DFT results

| Crystal | Space group | Method | Result |
|---|---|---|---|
| Be2PN3 | Cmc2_1, orthorhombic | a fit to the RPA's screening (on r2SCAN's bands) | inverse screening length 1.51 Å⁻¹ |
| Ca3AlAs3 | Pnma, orthorhombic | a learned potential, on slabs that it relaxed and DFT didn't | average surface energy of the equilibrium crystal shape from slabs relaxed with a machine-learned potential rather than DFT 0.83 J m-2; area fraction of the dominant facet family in the Wulff shape (MLIP-relaxed slabs, no DFT relaxation) 31 %; flatness of the equilibrium crystal shape from slabs relaxed with a machine-learning potential rather than DFT 1.13; Wulff shape elongation (MLIP-relaxed slabs, no DFT relaxation) 1.22; sphericity of the equilibrium crystal shape from slabs relaxed with a machine-learning potential rather than DFT 0.90 |
| vanadium nitride | P6_3/mmc, hexagonal | the RPA on two polymorphs (on r2SCAN's orbitals) | energy above the other polymorph in the random phase approximation 91 meV per atom |
| Pd3Cu21Ag2Au10 | C2/m, monoclinic | DFT-PBEsol | bulk elastic modulus 169 GPa |